## AlS3Y (Pnma)
r2SCAN meta-GGA results
net spin moment: 0.0 Bohr magnetons per atom